ScGa2AlO6 (R3) (uniaxial strain ∥ [0001]: +1.2%) was studied in PET-OMAD-S (machine-learned potential), where its E_strain equals 1.147 meV atom⁻¹ and its uniaxial stress (tension positive) equals 3.260 GPa.